Zr2TiNi4Ge4 (Immm, orthorhombic)
functional: r2SCAN
density: 7.814 g/cm³
mean distance to the nearest neighbour: 2.470 Å
lattice constant a: 3.905 Å
lattice constant b: 6.411 Å
lattice constant c: 12.83 Å
mean distance from Zr to its 6 nearest neighbours: 2.808 Å